HSE06 hybrid DFT gives v_Zn[0] (site 2 of 2) in Rb₂Zn₃O₄ in C2/c (36-atom supercell, referenced to the pure elements) (remark: doubtful: it includes the strain energy of another functional's geometry) a defect formation enthalpy ΔHf of 6.10 eV.